First-principles data

| Compound | Symmetry | System | Method | Remark | Work function [eV] | experimental value |
|---|---|---|---|---|---|---|
| Au | - | (311) film, about 9 Å thick | rev-vdW-DF2 | - | 5.37 | - |
| monoclinic ordered W0.5Mo0.5Si2 | C2/m, #12 | (1 0 0)-oriented surface, 15.6 Å thin film | PBE | - | 4.40 | - |
| ZrSnS2Se2 | - | ultrathin sheet | revPBE | doubtful | 5.74 | - |
| C54 titanium disilicide | Fddd, #70 | (0 0 1)-oriented surface, 17.0 Å thin film | PBEsol | - | 3.70 | TiSi2 (Fddd): work function 4 eV (approximate mid-value of reported values) |